| Compound | System | Theory | Remark | Result |
|---|---|---|---|---|
| non-crystalline SiO2 with 4.1 surface OH groups per square nanometer | reaction O-H* + Hf(NMe2)4 → O-Hf(NMe2)3* + HNMe2 (Hf(NMe2)4 = tetrakis(dimethylamido)hafnium) at a full inhibitor layer of benzotriazole (bound by benzotriazole + OH* → C6H4N3* + H2O; 2.1 per nm²), less one molecule per cell,, 1.45 nm² supercell | rev-vdW-DF2//r2SCAN+rVV10 | not checked against measurements; one patch of a glass that a learned potential made; the reference layer relaxed to a lower form; the slab has a lower form | transition-state level, with the zero of energy at the separated reactants -0.38 eV; ΔE‡ (from the adsorbed state) 0.36 eV; reaction energy with the products still adsorbed, referenced to the separated reactants -2.13 eV; ΔE_r for non-interacting reactants going to non-interacting products -1.38 eV |
| non-crystalline Al2O3 with 7.2 surface OH groups per square nanometer | reaction O-H* + MoCl5 → O-MoCl4* + HCl at a full inhibitor layer of CF3C2H4SH (bound by CF3C2H4SH + OH* → C3H4SF3* + H2O; 2.7 per nm²), 1.11 nm² supercell | HSE06-D3(BJ)//r2SCAN+rVV10 | not checked against measurements; an unconfirmed saddle; one patch of a glass that a learned potential made; other bonds change too; the slab has a lower form | transition-state level, with the zero of energy at the separated reactants 0.12 eV; ΔE‡ (from the adsorbed state) 2.07 eV; change in transition-state energy due to the inhibitor (inhibited − uninhibited, most favorable site on each) 1.57 eV |
| bare Ru(0001) slab | reaction [C4H7O]* + HfCp(NMe2)3 → NMe2* + [C4H7O]Hf(C5H5)(NMe2)2* (HfCp(NMe2)3 = (cyclopentadienyl)tris(dimethylamido)hafnium) at a full inhibitor layer of butanal (bound by butanal → C4H7O* + ½ H2; 3.8 per nm²), less one molecule per cell,, 1.57 nm² supercell | rev-vdW-DF2//r2SCAN+rVV10 | not checked against measurements; from a constrained structure, not a true saddle | transition-state level, with the zero of energy at the separated reactants 0.29 eV; ΔE‡ (from the adsorbed state) 1.03 eV |
| bare W(110) slab | reaction [C2H3O2]* + Ru(EtCp)2 → EtCp* + [C2H3O2]Ru(EtCp)* (Ru(EtCp)2 = bis(ethylcyclopentadienyl)ruthenium) at a full inhibitor layer of acetic acid (bound by AcOH → C2H3O2* + ½ H2; 7.4 per nm²), less one molecule per cell,, 1.48 nm² supercell | rev-vdW-DF2//r2SCAN+rVV10 | not checked against measurements; from a constrained structure, not a true saddle | transition-state level, with the zero of energy at the separated reactants 6.65 eV; ΔE‡ (from the adsorbed state) 7.01 eV |